With HSE, we obtain for the complex formed by calcium replacing aluminum and lanthanum replacing aluminum in alpha-Al₂O₃ (No. 167) (charge 0, spin 1/2, about C1 symmetry, nucleus: O with 3 Al at 1.86 to 1.96 Å and 1 Ca at 2.47 Å, with the most spin) an isotropic ¹⁷O hyperfine coupling a of -61.7 MHz, an axial ¹⁷O hyperfine coupling b (A∥ = a + 2b) of -78.7 MHz, a quadrupole coupling eQVzz/h of ¹⁷O of -7.17 MHz, a field-gradient asymmetry η of 0.32, a net spin on the atom (in its Voronoi cell) of 0.479 electrons and a net s spin on the atom (in its PAW sphere) of 0.011 electrons.
Calculations on Al on Hf's site next to W on Hf's site in monoclinic HfO2 (P21/c) (charge -1, spin 1, about C1 symmetry, nucleus: O with 2 Hf at 2.04 to 2.11 Å and 1 W at 2.08 Å, 2.08 Å from the atom with the most spin) with PBEsol on HSE06 geometries yield an isotropic ¹⁷O hyperfine coupling a of 2.72 MHz, an axial ¹⁷O hyperfine coupling b (A∥ = a + 2b) of -2.86 MHz, a quadrupole coupling eQVzz/h of ¹⁷O of -2.63 MHz and a net spin on the atom (in its Voronoi cell) of 0.089 electrons.
Calculations on rhodium replacing zirconium in monoclinic ZrO₂ (charge 0, spin 1/2, about C1 symmetry, nucleus: O with 1 Rh at 2.07 Å and 3 Zr at 2.17 to 2.29 Å, 2.07 Å from the atom with the most spin) with DD-PBE0 on HSE06 geometries yield an isotropic ¹⁷O hyperfine coupling a of 0.23 MHz, an axial ¹⁷O hyperfine coupling b (A∥ = a + 2b) of -3.09 MHz, a quadrupole coupling eQVzz/h of ¹⁷O of -4.36 MHz and a net spin on the atom (in its Voronoi cell) of 0.012 electrons.